formula	space group	case	theory	surface energy γ [J/m²]
hexagonal ZrPt3	P63/mmc	(0001) surface	DFT (r2SCAN)	1.77
orthorhombic Cd3TeSe2	Imm2	(132) surface	DFT (r2SCAN)	0.32
TcIn32As7P24	P1	(101) surface	r2SCAN+rVV10	0.77
tetragonal BeSiSb2	I-42d	(116) surface	r2SCAN+rVV10	0.94
orthorhombic Nb3Mo2Ru	Cmmm	(100) surface	DFT (r2SCAN)	2.76
cubic W31Zn	Fm-3m	(331) surface	DFT (r2SCAN)	3.69
CsK2ScV2O8	P-3m1	(0001) surface	DFT (r2SCAN)	0.35
rhombohedral ZnAl4As4Se	R3m	(11-20) surface	r2SCAN+rVV10	0.89
monoclinic SrCa3Sn4O12	Pm	(12-1) surface	DFT (r2SCAN)	1.48
hexagonal Sc5Pb3	P63/mcm	(0001) surface	r2SCAN+rVV10	1.23
monoclinic KEuAsSe3	P21/c	(100) surface	r2SCAN+rVV10	0.30
rhombohedral Sm2(CN2)3	R-3c	(01-12) surface	DFT (r2SCAN)	0.51
tetragonal NaCuTe2	P4/nmm	(102) surface	DFT (r2SCAN)	0.25
monoclinic Cu2SiS3	Cc	(110) surface	r2SCAN+rVV10	0.60
cubic Tm4Ir7Ge6	Im-3m	(111) surface	DFT (r2SCAN)	1.79
rhombohedral Mn3FeSi4	R3	(02-21) surface	DFT (r2SCAN)	2.04